First-principles data

According to BEEF-vdW on rev-vdW-DF2 geometries, an ordered monolayer of the phosphonic acid C12H27O3P (R-PO(OH)2 → RPO3H* + H*, R = dodecyl, H* on a surface anion) on unfunctionalized MgO(100) (remark: this kind of calculation missed its lab check; at one density or more, protons moved, so the layer isn't quite the equation's product; at one density or more, the molecules pull a cation off the surface, and may etch it) has a packing density with the lowest energy per molecule (out of 3.25, 3.79 and 4.55) of 4.55 molecules/nm². According to ωB97X-D3(BJ), the Ti(CH3)I3···In(CH3)2I product complex formed by gas-phase ligand exchange between TiI4 and In(CH3)3 (in the singlet electronic state) has an entropy at 298 K and 1 bar relative to the separated reactants of -158.5 J/(mol K), a I-In distance (additional bond between the two reactants) of 2.83 Å, a I-In Mayer bond order (additional bond between the two reactants) of 0.52 and a total Hirshfeld charge on the first reactant's atoms of -0.10 e. At the DFT (r2SCAN) level, 3C-SiC (F-43m) with Mg on 1.56% of the Si sites (7.6×10²⁰ cm⁻³) (periodic array of neutral dopants, at the undoped r2SCAN lattice, no spin-orbit coupling) (remark: not checked against measurements) shows a shift of the conduction band edge on doping (aligned at the host's cores) of 0.052 eV, a spectral weight kept by the conduction band edge of 99 %, a share of the conduction band edge on Mg of 0.4 % and a spin splitting of the conduction band edge (minority minus majority) of 0.006 eV. According to rev-vdW-DF2, reaction of adsorbed Co(tmeda)Cl2 with adsorbed B to give adsorbed Co(tmeda)Cl and adsorbed BCl on Co(0001) (tmeda: tetramethylethylenediamine) (remark: this method missed its lab check; a bond is so stretched that an adsorbate may be little more than its pieces; the path may not begin at the reactant's pose; only an estimate, as no saddle converged; further bonds break past the saddle) has an activation barrier from the separately adsorbed reactants of 0.98 eV. According to DFT (r2SCAN), an O atom (bonded to 3 In and 1 Zn; 3.36 Å from the defect) at an O vacancy holding one H (charge -1; as H on metal; the missing O was bonded to 4 In; nearest metals In at 1.7 Å, In at 1.8 Å, In at 2.2 Å, In at 2.4 Å and Zn at 3.2 Å) in amorphous In-Ga-Zn oxide (In:Ga:Zn = 5:1:3) (remark: not checked against measurements; a learned potential made the glass; it may ionize in a larger cell; metals trap two of the electrons, and in HSE06 such forms are almost never as stable as charge +1; without the cell's charged background, about 0.2 eV higher per unit of positive charge; with the core hole its sign may differ) has an initial-state O 1s binding-energy shift (relative to its element's mean in the defect-free film) of 0.02 eV and an initial-state O 1s binding-energy shift (relative to the same atom without the defect) of -0.14 eV. According to r²SCAN + one-dimensional multiphonon theory with HSE06 coupling, a complex of a substitutional Bi impurity and a Cl interstitial defect in diamond cubic Si (total spin moment of 0 μB in the +2 charge state and 1 μB in the +1 charge state) (remark: one charge is never the lowest (negative U); the pair isn't bound at some charges; such values missed their lab check badly, and real capture can be far faster) has a direct multiphonon capture cross-section at 300 K (hole capture at charge +1) of 1e-17 cm². According to HISS, a Si dangling bond (backed by two Si and one Ge, a model of the Pb1 centre) with added H near the interface of SiO2 layer on Si0.5Ge0.5(001) strained to match silicon in-plane (depth in Si0.5Ge0.5 = 1.0 Å, relative to interface 1) (remark: one site in one model; a lower structure may be missing; the same calculation in HSE06 missed its lab check) has a binding energy (positive if bound) relative to a free H atom (charge 0 before and after) of 3.39 eV, a binding energy (positive if bound) relative to a free H atom (Fermi level at the VBM of Si0.5Ge0.5) of 3.39 eV, a binding energy (positive if bound) relative to a free H atom (Fermi level at mid-gap of Si0.5Ge0.5) of 3.39 eV and a binding energy (positive if bound) relative to a free H atom (Fermi level at the CBM of Si0.5Ge0.5) of 3.23 eV. At the DFT (r2SCAN) level, a Zn atom (bonded to 4 O; 2.09 Å from the defect) at an O vacancy (charge +2; the missing O was bonded to 1 Ga and 2 Zn; nearest metals Zn at 2.1 Å, Zn at 2.3 Å, Ga at 2.9 Å, Zn at 3.1 Å and Zn at 3.2 Å) in amorphous phase of In-Ga-Zn-O with 1:1:4 cation stoichiometry (remark: such values missed their lab check; a learned potential made the glass) shows a quadrupole coupling C_Q of ⁶⁷Zn of 29.1 MHz and a field-gradient asymmetry η of 0.41.